| crystal | space group | functional | optical dielectric constant (real part, 633 nm) | imaginary relative permittivity (2nk) at 633 nm |
|---|---|---|---|---|
| BiHf2As | P63/mmc | r²SCAN | 6.9 | 14 |
| Ga3AgCa3Ge2 | P-62m | r²SCAN | 6.3 | 35 |
| Sr2Pd4PtGe3 | P-4m2 | r²SCAN | -6.2 | 13 |
| Ag5LaSe4 | Immm | r²SCAN | 9.6 | 3.2 |